Compound; Symmetry; Functional; Result
Au2Sn; P4/nmm, tetragonal; PBEsol; ΔEf -0.12 eV/atom
Sr2SeTe; P4/nmm; HSEsol; calculated Eg (direct) 2.415 eV
HfO2Sc; P6_3/mmc, hexagonal; r2SCAN; ΔEf -2.68 eV/atom
Mg3Rh3Ge; R-3m; PET-MAD-S 1.6 (machine-learned potential); ΔEf -0.56 eV/atom